Calculations on the reaction SiH(CH3)3* → Si(CH3)3* + H* on Mo(110) precovered with 4.5 N(CH3)2 per nm² (1.12 nm² cell) with RPBE//rev-vdW-DF2 (remark: the layer rearranges into a higher form than its reference, and a lower one may exist) yield an apparent activation energy relative to the gas-phase reactant of 2.97 eV.

Calculations on the reaction CH3CH2OH* → CH2CH2OH* + H* on Ru(0001) precovered with 2.5 acac per nm² (1.59 nm² cell, acac: acetylacetonate) with r2SCAN+rVV10//rev-vdW-DF2 (remark: the same calculation in rev-vdW-DF2 missed its lab check on clean surfaces' barriers; any barrier to entering the layer is left out) yield an apparent activation energy relative to the gas-phase reactant of -0.35 eV.

Calculations on adsorbed Ir(acac)(CO)₂ → adsorbed Ir(acac)(CO) + adsorbed CO on Ir(211) pre-covered by NH at 7.7 nm⁻² (1.82 nm² cell, acac: acetylacetonate) with r2SCAN+rVV10//rev-vdW-DF2 (remark: the same calculation in rev-vdW-DF2 missed its lab check on clean surfaces' barriers; the barrier may be far too high, as the path may not begin at the reactant's lowest pose; the surface itself rearranges; the layer rearranges into a higher form than its reference, and a lower one may exist) yield an apparent activation energy relative to the gas-phase reactant of -2.13 eV and a change in apparent activation energy relative to the clean surface, both measured from the gas phase of 2.96 eV.

Calculations on the reaction Rh(C2H4)2(acac)* → Rh(CH3C(O)CHC(CH2)O)(C2H4)2* + H* on Rh(111) precovered with 10.2 H per nm² (1.57 nm² cell, acac: acetylacetonate) with optB88-vdW//rev-vdW-DF2 (remark: the same calculation in rev-vdW-DF2 missed its lab check on clean surfaces' barriers; any barrier to entering the layer is left out) yield an apparent activation energy relative to the gas-phase reactant of -1.56 eV.